{"compound": "(21-30) GB in Ru (configuration 2) with the two Ru atoms at the expanded and compressed sites removed", "method": "r²SCAN", "average segregation energy per defect [eV]": -1.11, "EGB [J m⁻²]": 3.705, "grain boundary expansion [Å]": 0.762, "specific grain boundary resistance [fΩ m²]": 1.100}
{"compound": "(20-23) ruthenium grain boundary containing an interstitial oxygen impurity in cavity 1", "method": "r²SCAN", "grain boundary expansion [Å]": 0.412, "specific grain boundary resistance [fΩ m²]": 0.741}
{"compound": "interstitial P in the amorphous film of an a-Ti0.62(Si,Ge)0.38/Si0.5Ge0.5 contact (site 1, 4 Ti, 2 Ge and 1 Si neighbors, sample 4)", "method": "a tunnelling model on HSE06 + spin-orbit coupling", "log₁₀[ρc/(Ω cm²)]": -8.58}
{"compound": "Σ27(115) Cu GB with S_i in cavity 1", "method": "LDA (CP2K, on a learned potential's structure)", "specific grain boundary resistance [fΩ m²]": 0.624}
{"compound": "Sb_Ge at the a-Ti0.50(Si,Ge)0.50/Si0.5Ge0.5 contact (plane 5, site 3, 2 Ge + 2 Si neighbours, sample 22)", "method": "r2SCAN (VASP, relaxed, k points: 4, spin orbit: False)", "segregation energy with respect to a bulk site [eV]": -0.34, "electron Schottky barrier shift ΔφBn [eV]": -0.833, "ΔV (doped − undoped) [Å^3]": 6.52}
{"compound": "Si hopping at the (110) Si/SiO2 boundary (model G, strain ε = -3.0%, path Si¹⁺→O→Si³⁺, across 28: θ(Si-O-Si) = 150°)", "method": "HSE06 (CP2K, on relaxed structures, force limit: 0.02)", "migration barrier Em [eV]": 2.05}
{"compound": "F(H3SiO)2Si–OSiH3 + 2 HF", "method": "ωB97M-V (Psi4)", "ΔE‡ [eV]": 0.047}
{"compound": "substitutional Al on the Ge site coordinated by 5 Ti and 1 Ge (site 1) in an amorphous Ti0.50(Si,Ge)0.50 contact layer on Si0.5Ge0.5 (sample 13)", "method": "r²SCAN", "ΔV (doped − undoped) [Å^3]": 3.66, "energy remaining after the dopant is removed [eV]": 0.00, "magnitude of the residual volume change after removing the dopant [Å^3]": 0.020}